| formula | space group | functional | energy of formation [eV/atom] |
|---|---|---|---|
| YH2BO4 | Fdd2 | r²SCAN+rVV10 | -2.52 |
| Li₄GeS₄ | P1̄ | r²SCAN | -1.16 |
| ScNiAl | Cmcm | PBE | -0.61 |
| AgZn2InS4 | I-4 | r²SCAN+rVV10 | -0.75 |
| MgAl₂SiAs₄ | Pmn2₁ | r²SCAN | -0.52 |
| TaNbB₂O₈ | I4̄m2 | r²SCAN+rVV10 | -2.92 |
| (P₄NHS₄)(NH₃) | P1 | r²SCAN+D4 | -0.23 |
| monoclinic Na3YCl6 | P21/c | r²SCAN+rVV10 | -2.37 |
| CaMn₂Sb₂ | P4mm | r²SCAN | -0.56 |
| Zr₄Ga₂As₃S₃ | Cmm2 | PBE | -1.11 |
| CoTcSb2O6 | R3 | r²SCAN | -1.40 |
| Cu₅Mn₄F₁₈ | P2₁/c | r²SCAN | -2.32 |